Crystal, Symmetry, Method, Remark, Result
Pd₄Pt₄Sb, I4/mmm, r2SCAN, -, energy of formation -0.20 eV/atom
I₄O₁₂Sn, P1̄, r2SCAN+rVV10, -, nearest neighbours (I–O) 1.77 Å; nearest neighbours (Sn–O) 2.05 Å
Ag₆GeMg, P4/mmm, r2SCAN, "metallic, and in good metals electrons carry most of the heat", bulk over shear modulus 4.60; longitudinal sound speed 3.64 km/s; transverse sound speed 1.49 km/s; mean sound speed 1.69 km/s; Debye temperature 194 K; minimum lattice thermal conductivity 0.55 W/(m K)
AuF₆Sb, P1̄, r2SCAN, -, nearest neighbours (Sb–F) 1.88 Å; nearest neighbours (Au–F) 2.10 Å